Simulation summary

Within harmonic transition-state theory on r2SCAN+rVV10//rev-vdW-DF2, the dissociation of adsorbed CH3CHCHC to adsorbed CH3CCHC and H on Sc/Si-terminated ScSi(010) (unit cell with c < a < b) (remark: the same calculation in rev-vdW-DF2 missed its lab check on barriers) is found to have a log10 of the forward rate constant in s⁻¹ at 200 °C of 5.0, a log10 of the forward rate constant in s⁻¹ at 300 °C of 6.3, a log10 of the forward rate constant in s⁻¹ at 400 °C of 7.3 and a lg(k_rev/s⁻¹) at 300 °C, site-normalised, unit coverages of 4.2.
Within harmonic transition-state theory on optB88-vdW//rev-vdW-DF2, Ru(dmbd)(CO)3* → Ru(CH3C(CH)C(CH2)CH3)(CO)3* + H* on Ru(0001) with 3.8 NH nm⁻² preadsorbed (1.59 nm² cell, dmbd: 2,3-dimethylbutadiene) (remark: the same calculation in rev-vdW-DF2 missed its lab check on clean surfaces' barriers; a ligand is bound by another atom than usual; DFT didn't follow the whole path; may be too fast, as any rise to the separated fragments isn't counted) is found to have a log10 of the forward rate constant in s⁻¹ at 200 °C of 8.4, a log10 of the forward rate constant in s⁻¹ at 300 °C of 9.3 and a log10 of the forward rate constant in s⁻¹ at 400 °C of 10.0.
decomposition of adsorbed CCHCHCHC to adsorbed CHCHC and adsorbed CHC on the Ir(100) surface was studied in harmonic transition-state theory on optB88-vdW//rev-vdW-DF2 (remark: the same calculation in rev-vdW-DF2 missed its lab check on barriers), where its log10 of the forward rate constant in s⁻¹ at 200 °C equals 1.1, its log10 of the forward rate constant in s⁻¹ at 300 °C equals 3.3, its log10 of the forward rate constant in s⁻¹ at 400 °C equals 4.8 and its lg(k_rev/s⁻¹) at 300 °C, site-normalised, unit coverages equals 2.1.
Within harmonic transition-state theory on optB88-vdW//rev-vdW-DF2, the reaction Al(CH3)3* → Al(CH3)2* + CH3* on Al-terminated RuAl(100) precovered with 1.9 dmbd per nm² (1.61 nm² cell, dmbd: 2,3-dimethylbutadiene) (remark: the same calculation in rev-vdW-DF2 missed its lab check on clean surfaces' barriers) is found to have a log10 of the forward rate constant in s⁻¹ at 200 °C of 1.9, a log10 of the forward rate constant in s⁻¹ at 300 °C of 3.9, a log10 of the forward rate constant in s⁻¹ at 400 °C of 5.3 and a log10 of the reactive uptake coefficient at 300 °C, excluding site blocking by the layer of -5.7.